Simulation summary

r2SCAN predicts that interstitial nitrogen ($\mathrm{N_{i}}$) in InFe$_7$N$_2$ (#225) has a binding energy of one added N atom of -1.31 eV, a volume that one added N atom takes up of 7.4 Å³ and a change of the cell's net moment with one N atom added of 1.68 μB.

r²SCAN+rVV10 gives the nitrogen interstitial ($\mathrm{N_{i}}$) in Zn$_4$TeSe$_3$ (#160) a binding energy of one added N atom of -3.33 eV, a volume that one added N atom takes up of 11.1 Å³ and a change of the cell's net moment with one N atom added of 1 μB.

r2SCAN gives the nitrogen interstitial ($\mathrm{N_{i}}$) in Cu$_3$Ni (#221) a binding energy of one added N atom of -0.82 eV, a volume that one added N atom takes up of 9.2 Å³ and a change of the cell's net moment with one N atom added of 0.00 μB.

r2SCAN predicts that interstitial N in zinc-blende GeSi (F-43m) has a binding energy of one added N atom of -1.63 eV, a volume that one added N atom takes up of 7.1 Å³ and a change of the cell's net moment with one N atom added of 1 μB.

r2SCAN gives the nitrogen interstitial ($\mathrm{N_{i}}$) in YGe$_{64}$ (#215) (remark: with the framework broken) a binding energy of one added N atom of 0.12 eV.

r2SCAN predicts that the nitrogen interstitial ($\mathrm{N_{i}}$) in NbGe (#198) (remark: with a doubt in its output) has a binding energy of one added N atom of -0.20 eV.

r2SCAN gives the nitrogen interstitial ($\mathrm{N_{i}}$) in Nb$_{16}$Ba$_3$O$_{23}$ (#65) a binding energy of one added N atom of 1.08 eV, a volume that one added N atom takes up of 4.7 Å³ and a change of the cell's net moment with one N atom added of 0.00 μB.

r2SCAN gives interstitial N in PdCu3Ga8 (Pm-3m) a binding energy of one added N atom of -1.51 eV, a volume that one added N atom takes up of 12.0 Å³ and a change of the cell's net moment with one N atom added of 0.00 μB.

r2SCAN gives interstitial N in Zr3Ta3N (Fd-3m) a binding energy of one added N atom of 3.07 eV, a volume that one added N atom takes up of 3.0 Å³ and a change of the cell's net moment with one N atom added of 0.00 μB.

r2SCAN gives the nitrogen interstitial ($\mathrm{N_{i}}$) in Al$_3$Cr (#139) a binding energy of one added N atom of -0.20 eV, a volume that one added N atom takes up of 6.1 Å³ and a change of the cell's net moment with one N atom added of 0.69 μB.

r2SCAN predicts that the nitrogen interstitial ($\mathrm{N_{i}}$) in In$_2$Sc$_4$O$_9$ (#165) has a binding energy of one added N atom of -4.42 eV, a volume that one added N atom takes up of 6.7 Å³ and a change of the cell's net moment with one N atom added of 1 μB.

PBEsol gives interstitial N in Ta4GaC3 (P63/mmc) a binding energy of one added N atom of 0.45 eV, a volume that one added N atom takes up of 3.1 Å³ and a change of the cell's net moment with one N atom added of 0.00 μB.